PBEsol + Boltzmann transport with a constant relaxation time gives primitive tetragonal LuRh<sub>4</sub>B<sub>4</sub> (DFT-r2SCAN optimised crystal structure) (remark: the same calculation in r2SCAN missed its lab check on Hall coefficients for a constant mean free path) a low-field ordinary Hall constant at 295 K for a field applied along the a direction (positive if hole-like) of -0.456 ×10⁻¹⁰ m³/C, a low-field ordinary Hall coeff. (295 K, B ∥ c, n-type negative) of -2.12 ×10⁻¹⁰ m³/C and a 295 K ordinary Hall coeff. (low field, avg. over directions, − for electrons, + for holes) of -1.01 ×10⁻¹⁰ m³/C. r2SCAN + Boltzmann transport with a constant relaxation time gives Mo2N in I41/amd (r2SCAN structure) (remark: this method missed its lab check on Hall coefficients for a constant mean free path; the lattice has imaginary phonons at 295 K in one or more functionals) a low-field ordinary Hall constant at 295 K for a field applied along the a direction (positive if hole-like) of -1.04 ×10⁻¹⁰ m³/C, a low-field ordinary Hall coeff. (295 K, B ∥ c, n-type negative) of -1.19 ×10⁻¹⁰ m³/C and a 295 K ordinary Hall coeff. (low field, avg. over directions, − for electrons, + for holes) of -1.08 ×10⁻¹⁰ m³/C. r2SCAN + Boltzmann transport with a constant mean free path predicts that Nb<sub>5</sub>Si<sub>3</sub>B in #193 (DFT-r2SCAN optimised crystal structure) (remark: this method missed its lab check; the mean Hall coefficient's sign depends on the scattering that is assumed; the bands' parts of the mean Hall coefficient nearly cancel, so unequal scattering could change even its sign) has a low-field ordinary Hall constant at 295 K for a field applied along the a direction (positive if hole-like) of -1.25 ×10⁻¹⁰ m³/C, a low-field ordinary Hall coeff. (295 K, B ∥ c, n-type negative) of 4.69 ×10⁻¹⁰ m³/C and a 295 K ordinary Hall coeff. (low field, avg. over directions, − for electrons, + for holes) of 0.726 ×10⁻¹⁰ m³/C. LAK + Boltzmann transport with a constant mean free path predicts that LaRuSi3 in I4mm (r2SCAN structure) (remark: the same calculation in r2SCAN missed its lab check) has a low-field ordinary Hall constant at 295 K for a field applied along the a direction (positive if hole-like) of 1.31 ×10⁻¹⁰ m³/C, a low-field ordinary Hall coeff. (295 K, B ∥ c, n-type negative) of 1.78 ×10⁻¹⁰ m³/C and a 295 K ordinary Hall coeff. (low field, avg. over directions, − for electrons, + for holes) of 1.47 ×10⁻¹⁰ m³/C. LAK + Boltzmann transport with a constant relaxation time predicts that YCuAs2 in P4/nmm (r2SCAN structure) (remark: the same calculation in r2SCAN missed its lab check on Hall coefficients for a constant mean free path; the mean Hall coefficient's sign depends on the scattering that is assumed; so anisotropic that a polycrystal's value can lie far from the mean; numerically unsure, as it hardly conducts in one direction) has a low-field ordinary Hall constant at 295 K for a field applied along the a direction (positive if hole-like) of -8.32 ×10⁻¹⁰ m³/C, a low-field ordinary Hall coeff. (295 K, B ∥ c, n-type negative) of 0.638 ×10⁻¹⁰ m³/C and a 295 K ordinary Hall coeff. (low field, avg. over directions, − for electrons, + for holes) of -5.34 ×10⁻¹⁰ m³/C. r2SCAN + Boltzmann transport with electron-phonon scattering gives Ti<sub>2</sub>Cd in #139 (remark: this method missed its lab check on Hall coefficients for a constant mean free path) a low-field ordinary Hall constant at 295 K for a field applied along the a direction (positive if hole-like) of 11.3 ×10⁻¹⁰ m³/C, a low-field ordinary Hall coeff. (295 K, B ∥ c, n-type negative) of 2.30 ×10⁻¹⁰ m³/C, a 295 K ordinary Hall coeff. (low field, avg. over directions, − for electrons, + for holes) of 8.30 ×10⁻¹⁰ m³/C and a μ<sub>Hall</sub> (295 K, e-ph scattering only, from direction-averaged quantities) of 24 cm²/(V s). PBEsol + Boltzmann transport with a constant relaxation time predicts that YRh2 in Fd-3m (r2SCAN structure) (remark: the same calculation in r2SCAN missed its lab check on Hall coefficients for a constant mean free path) has an ordinary Hall effect (OHE) coefficient at 295 K (weak field, negative for electrons) of 1.44 ×10⁻¹⁰ m³/C. r2SCAN + Boltzmann transport with a constant mean free path predicts that Mg in I4/mmm (r2SCAN structure) (remark: this method missed its lab check; in the main functional it relaxed into a higher symmetry; the lattice has imaginary phonons at 295 K in one or more functionals; the bands' parts of the mean Hall coefficient nearly cancel, so unequal scattering could change even its sign) has a low-field ordinary Hall constant at 295 K for a field applied along the a direction (positive if hole-like) of -0.290 ×10⁻¹⁰ m³/C, a low-field ordinary Hall coeff. (295 K, B ∥ c, n-type negative) of -0.293 ×10⁻¹⁰ m³/C and a 295 K ordinary Hall coeff. (low field, avg. over directions, − for electrons, + for holes) of -0.291 ×10⁻¹⁰ m³/C. PBEsol + Boltzmann transport with a constant mean free path predicts that Ir<sub>2</sub>Si in #62 (structure optimized with r2SCAN, axes chosen so that c > a > b) (remark: the same calculation in r2SCAN missed its lab check; a component's sign depends on the scattering that is assumed) has a low-field ordinary Hall constant at 295 K for a field applied along the a direction (positive if hole-like) of 1.54 ×10⁻¹⁰ m³/C, a weak-field ordinary Hall coefficient at 295 K with the magnetic field along the b axis of 0.012 ×10⁻¹⁰ m³/C, a low-field ordinary Hall coeff. (295 K, B ∥ c, n-type negative) of -1.10 ×10⁻¹⁰ m³/C and a 295 K ordinary Hall coeff. (low field, avg. over directions, − for electrons, + for holes) of 0.150 ×10⁻¹⁰ m³/C. HSE06 + Boltzmann transport with a constant relaxation time gives NaAuSn in #62 (structure optimized with r2SCAN, axes chosen so that c > a > b) (remark: the same calculation in r2SCAN missed its lab check on Hall coefficients for a constant mean free path) a low-field ordinary Hall constant at 295 K for a field applied along the a direction (positive if hole-like) of 0.528 ×10⁻¹⁰ m³/C, a weak-field ordinary Hall coefficient at 295 K with the magnetic field along the b axis of -2.27 ×10⁻¹⁰ m³/C, a low-field ordinary Hall coeff. (295 K, B ∥ c, n-type negative) of -5.94 ×10⁻¹⁰ m³/C and a 295 K ordinary Hall coeff. (low field, avg. over directions, − for electrons, + for holes) of -2.56 ×10⁻¹⁰ m³/C. HSE06 + Boltzmann transport with a constant relaxation time gives CuNbTe<sub>2</sub> in #11 (structure optimized with r2SCAN, axes chosen so that c > a > b) (remark: the same calculation in r2SCAN missed its lab check on Hall coefficients for a constant mean free path; so anisotropic that a polycrystal's value can lie far from the mean) a 295 K ordinary Hall coeff. (low field, avg. over directions, − for electrons, + for holes) of 5.71 ×10⁻¹⁰ m³/C. r2SCAN + Boltzmann transport with a constant relaxation time predicts that Pd<sub>5</sub>AgP in #123 (DFT-r2SCAN optimised crystal structure) (remark: this method missed its lab check on Hall coefficients for a constant mean free path) has a low-field ordinary Hall constant at 295 K for a field applied along the a direction (positive if hole-like) of -1.86 ×10⁻¹⁰ m³/C, a low-field ordinary Hall coeff. (295 K, B ∥ c, n-type negative) of -1.55 ×10⁻¹⁰ m³/C and a 295 K ordinary Hall coeff. (low field, avg. over directions, − for electrons, + for holes) of -1.76 ×10⁻¹⁰ m³/C. r2SCAN + spin-orbit coupling + Boltzmann transport with a constant relaxation time gives YCoC<sub>2</sub> in #38 (relaxed using the r2SCAN functional, a the shortest axis and c the longest) (remark: the same calculation in r2SCAN missed its lab check on Hall coefficients for a constant mean free path; the mean Hall coefficient's sign depends on the scattering that is assumed) a low-field ordinary Hall constant at 295 K for a field applied along the a direction (positive if hole-like) of 5.63 ×10⁻¹⁰ m³/C, a weak-field ordinary Hall coefficient at 295 K with the magnetic field along the b axis of 2.82 ×10⁻¹⁰ m³/C, a low-field ordinary Hall coeff. (295 K, B ∥ c, n-type negative) of -9.29 ×10⁻¹⁰ m³/C and a 295 K ordinary Hall coeff. (low field, avg. over directions, − for electrons, + for holes) of -0.282 ×10⁻¹⁰ m³/C. r2SCAN + Boltzmann transport with a constant relaxation time predicts that HfBeSi in #194 (DFT-r2SCAN optimised crystal structure) (remark: this method missed its lab check on Hall coefficients for a constant mean free path; a component's sign depends on the scattering that is assumed) has a low-field ordinary Hall constant at 295 K for a field applied along the a direction (positive if hole-like) of -0.493 ×10⁻¹⁰ m³/C, a low-field ordinary Hall coeff. (295 K, B ∥ c, n-type negative) of -26.1 ×10⁻¹⁰ m³/C and a 295 K ordinary Hall coeff. (low field, avg. over directions, − for electrons, + for holes) of -9.01 ×10⁻¹⁰ m³/C. r2SCAN + spin-orbit coupling + Boltzmann transport with a constant mean free path gives potarite (PdHg) in #123 (DFT-r2SCAN optimised crystal structure) (remark: the same calculation in r2SCAN missed its lab check) a low-field ordinary Hall constant at 295 K for a field applied along the a direction (positive if hole-like) of -0.330 ×10⁻¹⁰ m³/C, a low-field ordinary Hall coeff. (295 K, B ∥ c, n-type negative) of 0.146 ×10⁻¹⁰ m³/C and a 295 K ordinary Hall coeff. (low field, avg. over directions, − for electrons, + for holes) of -0.171 ×10⁻¹⁰ m³/C. LAK + Boltzmann transport with a constant relaxation time predicts that Li2CuSn2 in I41/amd (r2SCAN structure) (remark: the same calculation in r2SCAN missed its lab check on Hall coefficients for a constant mean free path) has a low-field ordinary Hall constant at 295 K for a field applied along the a direction (positive if hole-like) of 3.70 ×10⁻¹⁰ m³/C, a low-field ordinary Hall coeff. (295 K, B ∥ c, n-type negative) of 1.94 ×10⁻¹⁰ m³/C and a 295 K ordinary Hall coeff. (low field, avg. over directions, − for electrons, + for holes) of 3.11 ×10⁻¹⁰ m³/C. HSE06 + Boltzmann transport with a constant mean free path gives LuB<sub>4</sub> in #127 (DFT-r2SCAN optimised crystal structure) (remark: the same calculation in r2SCAN missed its lab check; so anisotropic that a polycrystal's value can lie far from the mean) a low-field ordinary Hall constant at 295 K for a field applied along the a direction (positive if hole-like) of -2.49 ×10⁻¹⁰ m³/C, a low-field ordinary Hall coeff. (295 K, B ∥ c, n-type negative) of -10.1 ×10⁻¹⁰ m³/C and a 295 K ordinary Hall coeff. (low field, avg. over directions, − for electrons, + for holes) of -5.03 ×10⁻¹⁰ m³/C. PBEsol + Boltzmann transport with a constant mean free path gives YPdTl in #189 (DFT-r2SCAN optimised crystal structure) (remark: the same calculation in r2SCAN missed its lab check; a component's sign depends on the scattering that is assumed; so anisotropic that a polycrystal's value can lie far from the mean) a low-field ordinary Hall constant at 295 K for a field applied along the a direction (positive if hole-like) of 0.743 ×10⁻¹⁰ m³/C, a low-field ordinary Hall coeff. (295 K, B ∥ c, n-type negative) of 2.78 ×10⁻¹⁰ m³/C and a 295 K ordinary Hall coeff. (low field, avg. over directions, − for electrons, + for holes) of 1.42 ×10⁻¹⁰ m³/C. HSE06 + Boltzmann transport with a constant mean free path gives SrGaGe in #194 (DFT-r2SCAN optimised crystal structure) (remark: the same calculation in r2SCAN missed its lab check; the mean Hall coefficient's sign depends on the scattering that is assumed) a low-field ordinary Hall constant at 295 K for a field applied along the a direction (positive if hole-like) of -1.23 ×10⁻¹⁰ m³/C, a low-field ordinary Hall coeff. (295 K, B ∥ c, n-type negative) of 2.46 ×10⁻¹⁰ m³/C and a 295 K ordinary Hall coeff. (low field, avg. over directions, − for electrons, + for holes) of 0.001 ×10⁻¹⁰ m³/C. HSE06 + Boltzmann transport with a constant relaxation time predicts that GeNb<sub>3</sub>S<sub>6</sub> in #193 (DFT-r2SCAN optimised crystal structure) (remark: the same calculation in r2SCAN missed its lab check on Hall coefficients for a constant mean free path; so anisotropic that a polycrystal's value can lie far from the mean) has a low-field ordinary Hall constant at 295 K for a field applied along the a direction (positive if hole-like) of 6.90 ×10⁻¹⁰ m³/C, a low-field ordinary Hall coeff. (295 K, B ∥ c, n-type negative) of 13.1 ×10⁻¹⁰ m³/C and a 295 K ordinary Hall coeff. (low field, avg. over directions, − for electrons, + for holes) of 8.97 ×10⁻¹⁰ m³/C. r2SCAN + spin-orbit coupling + Boltzmann transport with a constant mean free path gives LiBaGe<sub>2</sub> in #62 (structure optimized with r2SCAN, axes chosen so that c > a > b) (remark: the same calculation in r2SCAN missed its lab check; the mean Hall coefficient's sign depends on the scattering that is assumed; so anisotropic that a polycrystal's value can lie far from the mean) a low-field ordinary Hall constant at 295 K for a field applied along the a direction (positive if hole-like) of -5.20 ×10⁻¹⁰ m³/C, a weak-field ordinary Hall coefficient at 295 K with the magnetic field along the b axis of -8.66 ×10⁻¹⁰ m³/C, a low-field ordinary Hall coeff. (295 K, B ∥ c, n-type negative) of -0.225 ×10⁻¹⁰ m³/C and a 295 K ordinary Hall coeff. (low field, avg. over directions, − for electrons, + for holes) of -4.70 ×10⁻¹⁰ m³/C. HSE06 + Boltzmann transport with a constant mean free path predicts that BaMg<sub>2</sub>Pb<sub>2</sub> in #129 (DFT-r2SCAN optimised crystal structure) (remark: the same calculation in r2SCAN missed its lab check; the mean Hall coefficient's sign depends on the scattering that is assumed; so anisotropic that a polycrystal's value can lie far from the mean; numerically unsure, as it hardly conducts in one direction) has a low-field ordinary Hall constant at 295 K for a field applied along the a direction (positive if hole-like) of 7.42 ×10⁻¹⁰ m³/C, a low-field ordinary Hall coeff. (295 K, B ∥ c, n-type negative) of 4.16 ×10⁻¹⁰ m³/C and a 295 K ordinary Hall coeff. (low field, avg. over directions, − for electrons, + for holes) of 6.33 ×10⁻¹⁰ m³/C. r2SCAN + Boltzmann transport with electron-phonon scattering predicts that tetragonal TaNi<sub>3</sub> (remark: this method missed its lab check on Hall coefficients for a constant mean free path) has a low-field ordinary Hall constant at 295 K for a field applied along the a direction (positive if hole-like) of 1.97 ×10⁻¹⁰ m³/C, a low-field ordinary Hall coeff. (295 K, B ∥ c, n-type negative) of 1.36 ×10⁻¹⁰ m³/C, a 295 K ordinary Hall coeff. (low field, avg. over directions, − for electrons, + for holes) of 1.77 ×10⁻¹⁰ m³/C and a μ<sub>Hall</sub> (295 K, e-ph scattering only, from direction-averaged quantities) of 19 cm²/(V s). r2SCAN + spin-orbit coupling + Boltzmann transport with a constant relaxation time predicts that SrPt<sub>2</sub> in #227 (DFT-r2SCAN optimised crystal structure) (remark: the same calculation in r2SCAN missed its lab check on Hall coefficients for a constant mean free path; the mean Hall coefficient's sign depends on the scattering that is assumed) has an ordinary Hall effect (OHE) coefficient at 295 K (weak field, negative for electrons) of 2.31 ×10⁻¹⁰ m³/C. r2SCAN + spin-orbit coupling + Boltzmann transport with a constant mean free path predicts that HfNiP in #62 (structure optimized with r2SCAN, axes chosen so that c > a > b) (remark: the same calculation in r2SCAN missed its lab check; a component's sign depends on the scattering that is assumed) has a low-field ordinary Hall constant at 295 K for a field applied along the a direction (positive if hole-like) of 2.06 ×10⁻¹⁰ m³/C, a weak-field ordinary Hall coefficient at 295 K with the magnetic field along the b axis of 0.482 ×10⁻¹⁰ m³/C, a low-field ordinary Hall coeff. (295 K, B ∥ c, n-type negative) of 2.95 ×10⁻¹⁰ m³/C and a 295 K ordinary Hall coeff. (low field, avg. over directions, − for electrons, + for holes) of 1.83 ×10⁻¹⁰ m³/C. HSE06 + Boltzmann transport with a constant relaxation time predicts that Ga in Cmce (r2SCAN structure, axes a < c < b) (remark: the same calculation in r2SCAN missed its lab check on Hall coefficients for a constant mean free path; a component's sign depends on the scattering that is assumed; so anisotropic that a polycrystal's value can lie far from the mean) has a low-field ordinary Hall constant at 295 K for a field applied along the a direction (positive if hole-like) of -5.45 ×10⁻¹⁰ m³/C, a weak-field ordinary Hall coefficient at 295 K with the magnetic field along the b axis of -1.10 ×10⁻¹⁰ m³/C, a low-field ordinary Hall coeff. (295 K, B ∥ c, n-type negative) of -8.00 ×10⁻¹⁰ m³/C and a 295 K ordinary Hall coeff. (low field, avg. over directions, − for electrons, + for holes) of -4.85 ×10⁻¹⁰ m³/C. r2SCAN + spin-orbit coupling + Boltzmann transport with a constant relaxation time gives NiAs2 in Pbca (r2SCAN structure, axes a < b < c) (remark: the same calculation in r2SCAN missed its lab check on Hall coefficients for a constant mean free path; a component's sign depends on the scattering that is assumed) a low-field ordinary Hall constant at 295 K for a field applied along the a direction (positive if hole-like) of -16.9 ×10⁻¹⁰ m³/C, a weak-field ordinary Hall coefficient at 295 K with the magnetic field along the b axis of -5.22 ×10⁻¹⁰ m³/C, a low-field ordinary Hall coeff. (295 K, B ∥ c, n-type negative) of -2.99 ×10⁻¹⁰ m³/C and a 295 K ordinary Hall coeff. (low field, avg. over directions, − for electrons, + for holes) of -8.35 ×10⁻¹⁰ m³/C. r2SCAN + spin-orbit coupling + Boltzmann transport with a constant relaxation time predicts that La<sub>2</sub>Ir<sub>3</sub>Ge<sub>5</sub> in #72 (r²SCAN geometry, c < a < b setting) (remark: the same calculation in r2SCAN missed its lab check on Hall coefficients for a constant mean free path) has a low-field ordinary Hall constant at 295 K for a field applied along the a direction (positive if hole-like) of 4.59 ×10⁻¹⁰ m³/C, a weak-field ordinary Hall coefficient at 295 K with the magnetic field along the b axis of 4.57 ×10⁻¹⁰ m³/C, a low-field ordinary Hall coeff. (295 K, B ∥ c, n-type negative) of 22.1 ×10⁻¹⁰ m³/C and a 295 K ordinary Hall coeff. (low field, avg. over directions, − for electrons, + for holes) of 10.4 ×10⁻¹⁰ m³/C. PBEsol + Boltzmann transport with electron-phonon scattering gives tetragonal PdO (remark: the same calculation in r2SCAN missed its lab check on Hall coefficients for a constant mean free path; it has a gap, or nearly one, in some functional, so may be no metal) a low-field ordinary Hall constant at 295 K for a field applied along the a direction (positive if hole-like) of -3.91 ×10⁻¹⁰ m³/C, a low-field ordinary Hall coeff. (295 K, B ∥ c, n-type negative) of 40.6 ×10⁻¹⁰ m³/C, a 295 K ordinary Hall coeff. (low field, avg. over directions, − for electrons, + for holes) of 10.9 ×10⁻¹⁰ m³/C and a μ<sub>Hall</sub> (295 K, e-ph scattering only, from direction-averaged quantities) of 49 cm²/(V s). r2SCAN + Boltzmann transport with a constant relaxation time gives LaNiPO in #129 (DFT-r2SCAN optimised crystal structure) (remark: this method missed its lab check on Hall coefficients for a constant mean free path; a component's sign depends on the scattering that is assumed; so anisotropic that a polycrystal's value can lie far from the mean; numerically unsure, as it hardly conducts in one direction) a low-field ordinary Hall constant at 295 K for a field applied along the a direction (positive if hole-like) of -4.47 ×10⁻¹⁰ m³/C, a low-field ordinary Hall coeff. (295 K, B ∥ c, n-type negative) of -1.07 ×10⁻¹⁰ m³/C and a 295 K ordinary Hall coeff. (low field, avg. over directions, − for electrons, + for holes) of -3.34 ×10⁻¹⁰ m³/C. PBEsol + Boltzmann transport with a constant relaxation time gives TlS in #166 (DFT-r2SCAN optimised crystal structure) (remark: the same calculation in r2SCAN missed its lab check on Hall coefficients for a constant mean free path; without dispersion, so weakly bound layers or chains may lie too far apart; it has a gap, or nearly one, in some functional, so may be no metal; so anisotropic that a polycrystal's value can lie far from the mean) a low-field ordinary Hall constant at 295 K for a field applied along the a direction (positive if hole-like) of -124 ×10⁻¹⁰ m³/C, a low-field ordinary Hall coeff. (295 K, B ∥ c, n-type negative) of -146 ×10⁻¹⁰ m³/C and a 295 K ordinary Hall coeff. (low field, avg. over directions, − for electrons, + for holes) of -131 ×10⁻¹⁰ m³/C. LAK + Boltzmann transport with a constant relaxation time predicts that IrCuAl2 in Cmme (r2SCAN structure, axes a < c < b) (remark: the same calculation in r2SCAN missed its lab check on Hall coefficients for a constant mean free path; a component's sign depends on the scattering that is assumed; so anisotropic that a polycrystal's value can lie far from the mean) has a low-field ordinary Hall constant at 295 K for a field applied along the a direction (positive if hole-like) of 77.7 ×10⁻¹⁰ m³/C, a weak-field ordinary Hall coefficient at 295 K with the magnetic field along the b axis of 33.1 ×10⁻¹⁰ m³/C, a low-field ordinary Hall coeff. (295 K, B ∥ c, n-type negative) of 31.1 ×10⁻¹⁰ m³/C and a 295 K ordinary Hall coeff. (low field, avg. over directions, − for electrons, + for holes) of 47.3 ×10⁻¹⁰ m³/C.